[DFT-r2SCAN] ScNi₃Ge₂ in P6/mmm, no. 191: V_zz at the Sc nucleus = 0.39 ×10²¹ V/m², η_Q(Sc) = 0.00, modulus of the scandium nuclear quadrupole coupling e²Qq/h = 2.09 MHz, highest NQR transition frequency for Sc = 0.447 MHz, V_zz at the Ni nucleus = -1.60 ×10²¹ V/m², η_Q(Ni) = 0.22
[r2SCAN+rVV10] Na₂SiO₂(OH)₂·4H₂O in P-1, no. 2: V_zz at the Si nucleus = -2.97 ×10²¹ V/m², η_Q(Si) = 0.55
[DFT-r2SCAN] LaPd₆Sb₄ in P-6m2, no. 187: V_zz at the La nucleus = -5.54 ×10²¹ V/m², η_Q(La) = 0.00, modulus of the lanthanum nuclear quadrupole coupling e²Qq/h = 27.6 MHz, highest NQR transition frequency for La = 5.91 MHz
[DFT-r2SCAN] Co₄Ni₈Cu in C2/m, no. 12: V_zz at the Cu nucleus = -0.82 ×10²¹ V/m², η_Q(Cu) = 0.37, modulus of the copper nuclear quadrupole coupling e²Qq/h = 4.35 MHz, highest NQR transition frequency for Cu = 2.23 MHz
[DFT-r2SCAN] AgAu3ZnGa in P21/m: V_zz at the Ga nucleus = 4.09 ×10²¹ V/m², η_Q(Ga) = 0.43, modulus of the gallium nuclear quadrupole coupling e²Qq/h = 16.9 MHz, highest NQR transition frequency for Ga = 8.70 MHz
[DFT-r2SCAN] Rb₃MgH₅ in I4/mcm, no. 140: V_zz at the Mg nucleus = -0.66 ×10²¹ V/m², η_Q(Mg) = 0.00, modulus of the magnesium nuclear quadrupole coupling e²Qq/h = 3.15 MHz, highest NQR transition frequency for Mg = 0.946 MHz
[DFT-r2SCAN] RbP₃O₈ in P-3, no. 147: V_zz at the Rb nucleus = 4.11 ×10²¹ V/m², η_Q(Rb) = 0.00, modulus of the rubidium nuclear quadrupole coupling e²Qq/h = 13.3 MHz, highest NQR transition frequency for Rb = 6.63 MHz
[DFT-r2SCAN] Ti₂AuN in Cmcm, no. 63: V_zz at the N nucleus = 0.78 ×10²¹ V/m², η_Q(N) = 0.39, modulus of the nitrogen nuclear quadrupole coupling e²Qq/h = 0.386 MHz, highest NQR transition frequency for N = 0.327 MHz
[DFT-r2SCAN] TbRuGe in Pnma, no. 62: V_zz at the Ru nucleus = 7.06 ×10²¹ V/m², η_Q(Ru) = 0.16, modulus of the ruthenium nuclear quadrupole coupling e²Qq/h = 78.5 MHz, highest NQR transition frequency for Ru = 23.4 MHz, V_zz at the Ge nucleus = 5.73 ×10²¹ V/m², η_Q(Ge) = 0.31
[DFT-r2SCAN] AgRhSe₂ in C2/m, no. 12: V_zz at the Ag nucleus = -10.6 ×10²¹ V/m², η_Q(Ag) = 0.96, V_zz at the Rh nucleus = 3.93 ×10²¹ V/m², η_Q(Rh) = 0.04
[DFT-r2SCAN] Na₂Pt₃In in R-3m, no. 166: V_zz at the Na nucleus = -0.16 ×10²¹ V/m², η_Q(Na) = 0.00, modulus of the sodium nuclear quadrupole coupling e²Qq/h = 0.410 MHz, highest NQR transition frequency for Na = 0.205 MHz, V_zz at the In nucleus = -21.8 ×10²¹ V/m², η_Q(In) = 0.00
[r2SCAN+rVV10] Na₂TlPbCl₆ in R3, no. 146: V_zz at the Tl nucleus = 2.79 ×10²¹ V/m², η_Q(Tl) = 0.01, V_zz at the Pb nucleus = 4.61 ×10²¹ V/m², η_Q(Pb) = 0.07
[DFT-r2SCAN] RaWO₄ in I4₁/a, no. 88: V_zz at the Ra nucleus = -13.9 ×10²¹ V/m², η_Q(Ra) = 0.00, V_zz at the W nucleus = 8.16 ×10²¹ V/m², η_Q(W) = 0.00, V_zz at the O nucleus = 1.63 ×10²¹ V/m², η_Q(O) = 0.34
[DFT-r2SCAN] Y₂O₂(O₂) in C2/m, no. 12: V_zz at the Y nucleus = 1.68 ×10²¹ V/m², η_Q(Y) = 0.30
[r2SCAN+rVV10] Ca₆PdBi₂ in P-62m, no. 189: V_zz at the Pd nucleus = 7.70 ×10²¹ V/m², η_Q(Pd) = 0.00, modulus of the palladium nuclear quadrupole coupling e²Qq/h = 123 MHz, highest NQR transition frequency for Pd = 36.9 MHz, V_zz at the Bi nucleus = -2.33 ×10²¹ V/m², η_Q(Bi) = 0.00
[r2SCAN+rVV10] CsKLiCl₃ in Cmcm, no. 63: V_zz at the Cs nucleus = -1.17 ×10²¹ V/m², η_Q(Cs) = 0.81, modulus of the cesium nuclear quadrupole coupling e²Qq/h = 0.097 MHz, highest NQR transition frequency for Cs = 0.019 MHz, V_zz at the K nucleus = -1.21 ×10²¹ V/m², η_Q(K) = 0.65